Calculated properties

compound & case & method & remark & result \\
\hline
TiCl$_4$ on hydroxylated monoclinic HfO$_2$(001) with 7.6 bridging OH per nm² & intact molecule, surface coverage 0.95 nm^-2 & RPBE-D3//r2SCAN+rVV10 & not checked against measurements & adsorption energy (negative if bound) -1.48 eV \\
SiH4 adsorbed on bare α-quartz SiO2(0001), closed by siloxane bridges & coverage 0.70 per nm², intact & RPA@PBEsol//r2SCAN+rVV10 & not checked against measurements & adsorption energy (negative if bound) -0.12 eV \\
NH$_3$ adsorption complex on hydroxylated α-Al$_2$O$_3$(0001) (5.1 terminal OH/nm², 5.1 bridging OH/nm²) & intact molecule, surface coverage 0.73 nm^-2 & ωB97M-V//r2SCAN+rVV10 & not checked against measurements; at best metastable, as a reacted form is lower in r2SCAN+rVV10; a bond of the surface opens & adsorption energy (negative if bound) -1.11 eV \\
acetylacetone (enol) adsorbed on bare Si(100), with buckled dimers (p(2×2)) & intact molecule, surface coverage 0.85 nm^-2 & RPBE-D3//r2SCAN+rVV10 & the same calculation in r2SCAN+rVV10 missed its lab check; at best metastable, as a reacted form is lower in r2SCAN+rVV10 & adsorption energy (negative if bound) -1.89 eV \\
Ru(chd)(CO)3 adsorbed on Ru(0001) precovered with 7.5 H per nm² & 1.59 nm² cell, chd: 1,3-cyclohexadiene & optB88-vdW//rev-vdW-DF2 & the same calculation in rev-vdW-DF2 missed its lab check on clean surfaces & adsorption energy (negative if bound) -3.23 eV; change in adsorption energy from the clean surface (positive if weaker) 0.21 eV \\
Al(CH$_3$)Br$_2$ on Mo(111) & - & RPBE//rev-vdW-DF2 & the same calculation in rev-vdW-DF2 missed its lab check & adsorption energy (negative if bound) -2.57 eV; formation energy (against Al(s), HBr(g), CH4(g) and H2(g)) -4.00 eV \\